First-principles data

Compound	Case	Theory	Ti–O(leaving group) Wiberg bond index	IAO charge on the central Ti atom [e]	Charge of the departing O atom in the intrinsic atomic orbital basis [e]
TS2 for cleavage of the Ti–O bond of the TiO2 model cluster Ti(OH)3-OTi(OH)3 by HF in water	2 further explicit waters, etchant at 1 mol/L, a path on which the metal first binds the new group; at this point: Ti-O breaks	ωB97M-V/SMD//B3LYP-D4	0.07	1.43	-0.73